Calculated properties

Task: estimate the DD-PBE0 on HSE06 geometries result for C replacing O in beta-Ga2O3 [C2/m, No. 12] (charge +1, spin 1/2, on the O site with 3 Ga at a mean 1.87 Å, about Cs symmetry, nucleus: Ga with 5 O at 1.91 to 2.10 Å and 1 C at 2.27 Å, 2.27 Å from the atom with the most spin) (remark: this charge is never the stable one; the isotropic part lacks core polarization).
Answer: ⁶⁹Ga isotropic hyperfine coupling 220 MHz and b(⁶⁹Ga) (axial hf term, A∥ = a + 2b) 29.9 MHz

Task: estimate the r2SCAN on HSE06 geometries result for Mg on Zn's site next to interstitial F in InGaZnO4 [P2/m] (Ga and Zn ordered in rows, charge 0, spin 1/2, about C1 symmetry, nucleus: Ga with 4 O at 1.81 to 1.86 Å, 1.81 Å from the atom with the most spin) (remark: a lower, rearranged state exists; the isotropic part lacks core polarization; in a test radical the isotropic part was over 25% off the all-electron value).
Answer: ⁶⁹Ga isotropic hyperfine coupling -77.3 MHz and b(⁶⁹Ga) (axial hf term, A∥ = a + 2b) 0.13 MHz

Q: What does PBEsol on HSE06 geometries give for the B-B pair (B_Ga–B_Ga) in wurtzite GaN [P63mc, No. 186] (charge +1, spin 1/2, about C1 symmetry, nucleus: Ga with 4 N at 1.93 to 2.00 Å, 2.0 Å from the atom with the most spin) (remark: the isotropic part lacks core polarization)?
A: The ⁶⁹Ga isotropic hyperfine coupling is -83.0 MHz and the b(⁶⁹Ga) (axial hf term, A∥ = a + 2b) is -1.34 MHz.